DFT results

Crystal  Symmetry  Method  Formation energy per atom [eV/atom]
Mg$_{3}$O$_{2}$(TeO$_{3}$)  No. 4  r²SCAN+rVV10  -2.36
CaRhF$_{6}$  No. 148  hybrid DFT (HSE06)  -2.60
La$_{3}$Ni$_{26}$  No. 164  DFT (r2SCAN)  -0.10
BaSrY$_{2}$S$_{5}$  No. 11  DFT (r2SCAN)  -2.40
Rb$_{2}$W$_{2}$O$_{3}$(O$_{2}$)$_{4}$·3H$_{2}$O  No. 2  DFT (r2SCAN)  -1.36
aluminum orthovanadate  No. 63  DFT (r2SCAN)  -2.84
Ti$_{2}$GeWN$_{6}$  No. 14  DFT (r2SCAN)  -0.85
HoCCl$_{6}$  No. 176  r²SCAN+rVV10  -1.26
MoSiC$_{2}$  No. 160  DFT (r2SCAN)  0.15
Bi$_{2}$NiO$_{5}$  No. 1  r²SCAN+U+rVV10  -1.18
MnSb$_{2}$Se$_{5}$  No. 11  r²SCAN+rVV10  -0.40
BaTcO3  Pm-3m  hybrid DFT (HSE06)  -2.26